Computed values

Calculations on orthorhombic cesium silver bromide (CsAgBr2) in Cmcm, no. 63 (element: Ag, temperature: 600, vacancies: 0) with PET-MAD corrected by r2SCAN+rVV10, by classical dynamics (remark: an upper limit) yield a log tracer diffusion coefficient of Ag (or its upper limit) at 600 K in the perfect crystal of -8.44 log₁₀ of cm²/s and a log10 of Ag's ionic conductivity (or its upper limit) at 600 K in the perfect crystal, in dynamics under a potential corrected by DFT of -4.10 S/cm.

With PET-OMat corrected by r2SCAN+rVV10, by classical dynamics, we obtain for orthorhombic barium neodymium silver sulfide (BaNdAgS3) in Cmcm, no. 63 (element: Ag, temperature: 600, vacancies: 0) (remark: an upper limit) a log tracer diffusion coefficient of Ag (or its upper limit) at 600 K in the perfect crystal of -8.23 log₁₀ of cm²/s and a log10 of Ag's ionic conductivity (or its upper limit) at 600 K in the perfect crystal, in dynamics under a potential corrected by DFT of -3.93 S/cm.